First-principles data

crystal  space group  system  theory  result
Al$_6$Ga$_2$Fe  P$\bar{6}$2m, No. 189  (10$\bar{1}$0) face, 12.1 Å thick film  DFT (PBEsol)  calculated electronic band gap 0.0 eV
Zr$_4$Hf$_4$CN$_7$  Cm, No. 8  -  r2SCAN meta-GGA  average DOS within approximately ±0.4 eV of the Fermi level 0.287 states/eV per atom